First-principles data

Task: estimate the ωB97M-V//r2SCAN+rVV10 result for an inhibitor layer of butyltrihydroxysilane (bound by Si(nBu)(OH)3 + OH* → SiC4H11O3* + H2O) on amorphous Al2O3 with 7.2 OH per nm² (1.11 nm² cell) (remark: r2SCAN+rVV10 missed its lab check on layers' densities and losses; one patch of a glass that a learned potential made; sensitive to the site; the slab has a lower form).
Answer: saturation packing density, limited by available sites or by a loss of over 1.2 eV in energy gain relative to the first molecule 3.6 molecules per nm²

Task: estimate the r²SCAN result for an O atom (bonded to 3 In and 1 Zn; to 2 In and 2 Zn without the defect; 3.05 Å from the defect) at interstitial H (charge +1; as a hydroxyl; nearest metals Zn at 2.5 Å, In at 2.7 Å, In at 2.7 Å, In at 2.7 Å and Zn at 2.9 Å) in amorphous In-Ga-Zn-O (In:Ga:Zn = 2:1:3) (remark: not checked against measurements; a learned potential made the glass; includes a lasting rearrangement of the glass; without the cell's charged background, about 0.2 eV higher per unit of positive charge; with the core hole its sign may differ).
Answer: O 1s binding energy shift in the initial-state approximation, relative to the O mean in the pristine film -0.36 eV and initial-state O 1s core-level binding energy shift relative to the same atom in the defect-free structure 0.00 eV

Task: estimate the HSE06 on r2SCAN+rVV10 geometries result for antipolar orthorhombic (Pbca) ZrO2 doped with 6.25 cat.% Y, charge-compensated by oxygen vacancies on 1.56% of the O sites (polar-phase (111) in-plane lattice, ε_∥ = -2%, this phase in its lowest-energy epitaxial orientation, single quasirandom Zr30Y2O63 supercell) (remark: not checked against measurements).
Answer: theoretical band-gap energy (counting any defect levels) 4.79 eV

Task: estimate the ωB97M-V//ωB97X-D3(BJ) result for gaseous Ru(EtCp) (name: (ethylcyclopentadienyl)ruthenium).
Answer: vertical IE 5.55 eV

Task: estimate the r²SCAN result for a freestanding [111]-oriented nanowire, 1.04 nm in diameter, of RhSi [P213, #198] (54 atoms/cell, cell formula Rh27Si27, 300 K, I ∥ wire axis) (remark: not checked against measurements; partly reconstructed from the ideal cut).
Answer: ballistic conductance G_b 0.900 G₀, ballistic conductance per unit cross-sectional area 0.0815 ×10¹⁵ S/m², conductance per unit cross section relative to bulk in the ballistic limit 0.816 and electrical conductivity normalized to the bulk value for the same constant relaxation time 0.147

Q: What does HSE give for an interstitial H atom (H_i) in zinc blende GaAs (charge 0, spin 1/2, about C3v symmetry, nucleus: As with 1 H at 1.71 Å and 3 Ga at 2.42 Å, with the most spin) (remark: this charge is never the stable one; the isotropic part lacks core polarization; in a test radical the isotropic part was over 25% off the all-electron value)?
A: The ⁷⁵As A-tensor principal value closest to zero is 99.1 MHz, the intermediate-magnitude principal value of the ⁷⁵As hyperfine tensor is 99.1 MHz and the principal HFCC A(⁷⁵As), greatest in magnitude is 496 MHz.

Task: estimate the r²SCAN result for Zr–Al vacancy pair in AlZr [Cmcm, #63] (remark: not checked against measurements; a lower path may exist; uses lower magnetic states in which it wasn't relaxed).
Answer: activation volume for migration along the a axis -2.0 Å³, harmonic transition state theory (hTST) attempt frequency for jumps along a 43 THz and absolute value of the saddle-point imaginary phonon frequency for diffusion along a 3.0 THz

Task: estimate the ωB97M-V/SMD//B3LYP-D4 result for the aqueous reaction with reactants CH3C(O)OOH and Si(SiH3)3(SiH2OH) and products CH3COOH and Si(SiH3)3(OSiH2OH) (1 molar in pure water, molecules treated as undissociated, explicit solvent omitted) (remark: checked against only a few measurements).
Answer: Gibbs free energy of reaction at 25 °C -501.6 kJ/mol and reaction electronic energy -508.7 kJ/mol

Task: estimate the HSE06 on r2SCAN geometries result for a Zn atom (bonded to 4 O; 2.47 Å from the defect) at an O vacancy holding two H (charge +2; as one H on metal and a hydroxyl; the missing O was bonded to 3 In and 1 Ga; nearest metals Ga at 1.8 Å, In at 2.3 Å, In at 2.3 Å, In at 2.3 Å and In at 3.5 Å) in amorphous In-Ga-Zn oxide (In:Ga:Zn = 5:1:3) (remark: such values missed their lab check; a learned potential made the glass).
Answer: C_Q(⁶⁷Zn) 16.7 MHz

Q: What does r²SCAN give for diffusion of interstitial vanadium in quartz (SiO2) [P3221, #154] (path: the lowest for long-range travel along one line, charge +2) (remark: the supercell may bias an open shell's anisotropy; not checked against measurements)?
A: The rate of change of the diffusion barrier with equibiaxial tensile strain in the (001) plane is 16 meV/%, the (∂E_m/∂ε)_min over orientations, uniaxial stress along [100], tension positive is -30 meV/% and the max. dE_m/dε over orientations (uniaxial stress ∥ [100], tensile ε > 0) is 34 meV/%.

Q: What does LAK + Boltzmann transport with a constant relaxation time give for C14 Laves phase CaLi2 [P63/mmc, #194] (r2SCAN-optimized geometry) (remark: the same calculation in r2SCAN missed its lab check on Hall coefficients for a constant mean free path; a component's sign depends on the scattering that is assumed)?
A: The weak-field ordinary Hall coefficient at 295 K with the magnetic field along the a axis is -2.75 ×10⁻¹⁰ m³/C, the ordinary weak-field Hall coefficient at 295 K with the field along the c axis (negative for electron-like carriers) is -2.81 ×10⁻¹⁰ m³/C and the ordinary Hall coefficient R_0 in the weak-field limit at 295 K, averaged over directions (negative for electron-like carriers) is -2.77 ×10⁻¹⁰ m³/C.

Task: estimate the ωB97X-D3(BJ) result for gaseous N2H⁺ (singlet, cation of: diazenyl radical).
Answer: zero-point energy 0.453 eV

Task: estimate the rev-vdW-DF2 result for the dissociation of adsorbed W(CH3)6 into adsorbed W(CH2)(CH3)5 and H on W(110) (remark: this method missed its lab check; a reactant or product has no intact minimum).
Answer: transition-state energy relative to the adsorbed reactant 0.41 eV and E_TS − E(gas-phase reactant) -0.43 eV

Q: What does r²SCAN give for a Zn atom (bonded to 5 O; 3.67 Å from the defect) at an O vacancy holding one H (charge +1; as H on metal; the missing O was bonded to 2 In and 1 Ga; nearest metals In at 2.0 Å, In at 2.4 Å, Ga at 2.4 Å, Ga at 3.2 Å and Zn at 3.5 Å) in amorphous In-Ga-Zn-O (In:Ga:Zn = 3:1:2) (remark: not checked against measurements; a learned potential made the glass; without the cell's charged background, about 0.2 eV higher per unit of positive charge; with the core hole its sign may differ)?
A: The Zn 1s binding energy shift in the initial-state approximation, relative to the Zn mean in the pristine film is 0.03 eV and the initial-state Zn 1s core-level binding energy shift relative to the same atom in the defect-free structure is 0.00 eV.

Q: What does HSE give for a vacancy of Hf in monoclinic HfO2 [P21/c] (net spin 1 μB at charge -1 and 0 μB at charge -2, in a metastable form at charge -1) (remark: one charge is never the lowest (negative U); such barriers missed their lab check, and real ones can be far lower)?
A: The classical electron trapping barrier from configuration-coordinate potential energy curves, defect charge -1 before capture is 1.00 eV and the nonradiative electron capture barrier in the Marcus approximation, charge state -1 before capture is 0.71 eV.

Q: What does HSE06 ΔSCF on r2SCAN geometries give for an In atom (neighbours O at 2.11, 2.12, 2.17, 2.21 and 2.31 Å; H at 1.91 Å; nearest metal Ga at 3.27 Å; 1.92 Å from the defect) at interstitial H (charge -1; as H on metal; nearest metals In at 1.9 Å, In at 2.0 Å, Zn at 2.2 Å, Ga at 3.2 Å and Zn at 3.3 Å) in InGaZnO4 (amorphous, low density, 5.53 g/cm³) (remark: not checked against measurements; a learned potential made the glass; usually not the lowest form at this charge; without the cell's charged background, about 0.2 eV higher per unit of positive charge)?
A: The XPS chemical shift ΔE_b of the In 3d level relative to its mean in the defect-free film is -0.40 eV.